compound	symmetry	case	theory	summed spin population Σρ(Fe) [electrons]	summed spin population Σρ(Ga) [electrons]	summed spin population Σρ(O) [electrons]	summed spin population Σρ(Zn) [electrons]
beta-Ga2O3	C2/m, monoclinic	Fe_Ga-Zn_Ga associate, charge -1, spin 5/2, on the Ga site with 4 O at a mean 1.84 Å and the Ga site with 6 O at a mean 2.00 Å, about C1 symmetry	PBEsol on HSE06 geometries	4.03	0.06	0.90	0.02